Computed values

FeCo3Al2 (space group P-3m1) was studied in r2SCAN, where its density equals 7.01 g/cm³, its energy above competing phases equals 26 meV/atom, its cohesive energy equals 4.75 eV/atom and its states at Fermi level equals 0.34 per eV per atom. Within r²SCAN+rVV10, the (011) surface of Ag2SnTe3 (space group Cc) is found to have a surface energy of 0.42 J/m2. Within r2SCAN, Pt2HgPo3 (space group P-3m1) is found to have a shear modulus of 16 GPa and a Young's modulus of 44 GPa. Pd₁₃S₂ (space group P-1, no. 2) was studied in r²SCAN+rVV10, where its net magnetic moment equals 0.00 μB/atom.